Computed values

According to DD-PBE0 on HSE06 geometries, substitutional Al (AlC) in carbon (C) (space group Fd3̄m, No. 227) (charge 0, spin 1/2, about C3v symmetry, nucleus: C with 4 C at 1.50 to 1.56 Å, 1.5 Å from the atom with the most spin, mean of 3 alike) has an isotropic HFCC for ¹³C of -9.86 MHz, a dipolar ¹³C hyperfine coupling constant T (A∥ = a_iso + 2T) of 3.25 MHz and a Voronoi spin population of the atom of 0.015 electrons.
At the r2SCAN on HSE06 geometries level, the vacancy-F pair (VC–FC) in 4H-silicon carbide (4H polytype, charge +2, spin 1/2, on the quasi-cubic site of C and the quasi-cubic site of C, about C1 symmetry, nucleus: C with 4 Si at 1.87 to 1.89 Å, 1.87 Å from the atom with the most spin) (remark: in a test radical the isotropic part was over 25% off the all-electron value) shows an isotropic HFCC for ¹³C of 30.9 MHz and a dipolar ¹³C hyperfine coupling constant T (A∥ = a_iso + 2T) of 5.63 MHz.
At the PBEsol on HSE06 geometries level, C on the N site (CN) in β-silicon nitride (charge 0, spin 1/2, on the N site with 3 Si at a mean 1.73 Å, about C3h symmetry, nucleus: C with 3 Si at 1.81 Å, part of the defect and with the most spin) shows an isotropic HFCC for ¹³C of 44.7 MHz, a dipolar ¹³C hyperfine coupling constant T (A∥ = a_iso + 2T) of 59.0 MHz and a Voronoi spin population of the atom of 0.654 electrons.
According to HSE06 hybrid DFT, the vacancy-C pair (VO–CN) in sinoite (disilicon dinitride oxide) (charge 0, spin 1/2, about C1 symmetry, nucleus: C with 3 Si at 1.81 to 1.84 Å, part of the defect and with the most spin) has an isotropic HFCC for ¹³C of 57.1 MHz, a dipolar ¹³C hyperfine coupling constant T (A∥ = a_iso + 2T) of 65.6 MHz, a Voronoi spin population of the atom of 0.782 electrons, a l = 0 projected spin population in the atom's PAW sphere of 0.021 electrons and an atomic p spin population ρ_p (PAW sphere) of 0.366 electrons.
According to HSE06 hybrid DFT, the H-C pair (Hᵢ–C_{Si}) in α-quartz silica (charge 0, spin 1/2, about C1 symmetry, nucleus: C with 3 O at 1.33 to 1.38 Å, part of the defect and with the most spin) (remark: this charge is never the stable one) has an isotropic HFCC for ¹³C of 478 MHz, a dipolar ¹³C hyperfine coupling constant T (A∥ = a_iso + 2T) of 71.0 MHz, a Voronoi spin population of the atom of 0.671 electrons, a l = 0 projected spin population in the atom's PAW sphere of 0.073 electrons and an atomic p spin population ρ_p (PAW sphere) of 0.348 electrons.